1. Ni4AuIn (C2/m): BEEF-vdW DOS within ~0.2 eV of EF 1.364 states/eV per atom